Computed values

Compound	Symmetry	Functional	Remark	Result
Ac3GeSe2	Immm, orthorhombic	r2SCAN+rVV10	-	states at the Fermi level per eV per atom of its element (Ac 6d) 0.45; states at the Fermi level per eV per atom of its element (Ac 5f) 0.067; states at the Fermi level per eV per atom of its element (Ge 4s) 0.002; states at the Fermi level per eV per atom of its element (Ge 4p) 0.13; states at the Fermi level per eV per atom of its element (Se 4p) 0.040
marcasite-type NiSb2	-	r²SCAN	-	absorption of a small sphere in water (400 to 700 nm) 9.7 μm²/μm³; absorption of a small sphere in water (700 to 1350 nm) 3.8 μm²/μm³
α-BaZr(PO4)2	C2/m, monoclinic	HSE	-	calculated band gap 6.17 eV
BaMg6Al2	P4/mmm, tetragonal	r²SCAN	metallic, and in good metals electrons carry most of the heat	electronic thermal conductivity by Wiedemann Franz at 300 K 57 W/(m K); bulk over shear modulus 1.51; longitudinal sound speed 5.44 km/s; transverse sound speed 3.22 km/s; mean sound speed 3.57 km/s; Debye temperature 363 K; minimum lattice thermal conductivity 0.77 W/(m K)
Nb2Ru2SbAs	Pm, monoclinic	r²SCAN	-	electrons per atom (filled shells, Sb 5p) 3.4; band centre from the valence band top (filled shells, Sb 5p) -3.71 eV; electrons per atom (filled shells, As 4s) 1.5; band centre from the valence band top (filled shells, As 4s) -11.62 eV; electrons per atom (filled shells, As 4p) 3.6; band centre from the valence band top (filled shells, As 4p) -3.85 eV
Mg4Pd5Sn	P4/mmm, tetragonal	r²SCAN	-	electrons per atom (filled shells, Pd 4d) 9.6; band centre from the Fermi level (filled shells, Pd 4d) -3.23 eV; electrons per atom (filled shells, Sn 5s) 1.4; band centre from the Fermi level (filled shells, Sn 5s) -7.91 eV; electrons per atom (filled shells, Sn 5p) 2.8; band centre from the Fermi level (filled shells, Sn 5p) -4.06 eV
MgMn3TiO8	P1	r2SCAN+U	-	net moment 0.00 μB/atom
NaSrBO3	P2_1/c, monoclinic	r²SCAN	-	field gradient Vzz (Na) 1.02 ×10²¹ V/m²; field gradient's asymmetry (Na) 0.80; quadrupole coupling size (Na) 2.57 MHz; highest NQR line (Na) 1.42 MHz; field gradient Vzz (Sr) 3.93 ×10²¹ V/m²; field gradient's asymmetry (Sr) 0.66
ZrTi2Ir2In3	Amm2	r²SCAN	-	plasma frequency 2.09 eV; rms Fermi velocity 3.48 ×10⁵ m/s; resistivity times mean free path 41.0 ×10⁻¹⁶ Ω m²; lowest plasma frequency 1.61 eV; highest plasma frequency 2.76 eV; resistivity times mean free path along best axis 26.4 ×10⁻¹⁶ Ω m²
Pb3MgTa2O9	P-3m1	r²SCAN	-	energy of formation -2.39 eV/atom
Na3MnRh2S6	C2/m, monoclinic	r2SCAN shifted to the HSE06 gap	-	calculated onset above band gap 0.08 eV; onset of direct absorption at 10 per μm 1.10 eV; direct absorption at 589 nm 12 per μm; efficiency of an ideal solar cell 0.5 μm thick by direct absorption 22.5 %
C9H8Br2O3	P21	r2SCAN+rVV10	-	energy above hull 345 meV/atom; cohesive energy 4.71 eV/atom; density 2.27 g/cm³